Calculated properties

When Cd$_2$SSe (space group Pmn2$_1$, no. 31) (+2.4% shear strain between [100] and [010]) is calculated with DFT-PBEsol, the elastic strain energy is 0.709 meV per atom and the shearing stress (τ) is 0.354 GPa.